Simulation summary

crystal	symmetry	system	method	remark	result
In₂GeSe₂	#156	-	r2SCAN+rVV10	-	ΔEf -0.5 eV atom⁻¹
Ca₄Fe₅VO₁₄	#28	-	r2SCAN	-	maximum magnetic moment on an individual atom 3.57 μ_B; magnetization 0.00 T; magnetic energy difference ΔE = E_other − EFM (lowest-energy other order) -237 meV per magnetic atom
MgAl₂SiO₆	#14	-	r2SCAN	-	ΔEf -3.1 eV atom⁻¹
Y₆Rh₅Cu	#65	(010) facet, another cut	r2SCAN	-	work function 3.4 eV
scandium thiophosphate	#14	-	r2SCAN+rVV10	-	ΔEf -1.1 eV atom⁻¹
Fe₂Si₂O₇	#41	-	r2SCAN+U	-	energy gain ΔE of the spin-spiral (SS) state vs. the lowest collinear state 7.5 meV per magnetic atom; departure from collinearity between the closest mutually rotated neighbouring moments in the spiral 85 deg
NaFeCr₄S₈	#216	-	r2SCAN	-	modulus of elasticity in shear 26 GPa; Young modulus 70 GPa
Os₂HfGe	#225	-	r2SCAN	-	K0 254 GPa
Sr4O2(SO4)S	P1	-	r2SCAN	-	density ρ 3.95 g/cc; ΔE vs. competing phases 74 meV per atom; crystal binding energy relative to isolated atoms 5.05 eV atom⁻¹
Nb4Fe2Ge	Cmmm	-	PBEsol	the magnetic order is undecided	net magnetic moment μ 0.3 μ_B/atom
Ca3Pm3Tl2ON	R3m	-	r2SCAN+rVV10	-	density ρ 7.02 g/cc; ΔE vs. competing phases 28 meV per atom; density of states at the Fermi level 0.13 per eV per atom
Co₅Ni₂	#12	-	r2SCAN	-	ΔEf 0.0 eV atom⁻¹